Calculated properties

With hybrid DFT (HSE06), we obtain for a Nb(i) center in silicon (charge 0, spin 1/2, about C3v symmetry, nucleus: Nb with 10 Si at 2.45 to 2.81 Å, part of the defect and with the most spin) (remark: transition-metal guests' couplings missed their lab check; sensitive to the k-mesh; much of the isotropic part may be the PAW potential's error; the PAW potential put a test molecule's isotropic part far off; the orbital term is left out, and may be large) a ⁹³Nb Fermi contact hyperfine coupling a_iso of -69.3 MHz.